Simulation summary

bare (110)-oriented RuAl surface, ordered monolayer of the carboxylic acid C13H26O2 (R-COOH → RCOO* + ½ H2, R = dodecyl), 5.32 molecules per nm², 2 per cell by optB88-vdW on rev-vdW-DF2 geometries (remark: not checked against measurements; r2SCAN+rVV10's magnetism here may be an artefact) => per-molecule reaction energy ΔEr (from the uncoated surface and gaseous reactant, ΔEr < 0 favorable) -2.82 eV
bare Pt(111), ordered monolayer of the phosphonic acid C12H11O3P (R-PO(OH)2 → RPO3H* + ½ H2, R = biphenyl-4-yl), 5 molecules per nm², 2 per cell by optB88-vdW on rev-vdW-DF2 geometries (remark: not checked against measurements; includes a rearrangement of the surface) => per-molecule reaction energy ΔEr (from the uncoated surface and gaseous reactant, ΔEr < 0 favorable) -1.82 eV
bare Au(111), ordered monolayer of the phosphonic acid C12H11O3P (R-PO(OH)2 → RPO3H* + ½ H2, R = biphenyl-4-yl), 3.43 molecules per nm², 1 per cell by optB88-vdW on rev-vdW-DF2 geometries (remark: not checked against measurements; without the herringbone reconstruction) => per-molecule reaction energy ΔEr (from the uncoated surface and gaseous reactant, ΔEr < 0 favorable) -1.30 eV
bare Pd(111), ordered monolayer of the phosphonic acid C12H27O3P (R-PO(OH)2 → RPO3H* + ½ H2, R = dodecyl), 4.36 molecules per nm², 2 per cell by BEEF-vdW on rev-vdW-DF2 geometries (remark: not checked against measurements; r2SCAN+rVV10's magnetism here may be an artefact; without spin, though the layer may be magnetic) => per-molecule reaction energy ΔEr (from the uncoated surface and gaseous reactant, ΔEr < 0 favorable) -1.06 eV